First-principles data

* EtSH adsorbed on α-quartz SiO2(0001) with 9.7 geminal silanols per nm², coverage 0.70 per nm², intact: RPBE-D3//r2SCAN+rVV10 (remark: the same calculation in r2SCAN+rVV10 missed its lab check) adsorption energy, defined as E(adsorbate/surface) − E(surface) − E(free adsorbate) -0.35 eV